First-principles data

Calculations on N on O's site next to Zr on Hf's site in HfO2 (space group Pca21) (charge 0, spin 1/2, on the O site with 3 Hf at a mean 2.10 Å, about C1 symmetry, nucleus: Zr with 6 O at 2.04 to 2.24 Å and 1 N at 2.19 Å, part of the defect, 2.19 Å from the atom with the most spin) with r2SCAN on HSE06 geometries (remark: the electron may be partly the host's own) yield a Voronoi spin population of the atom of -0.008 electrons.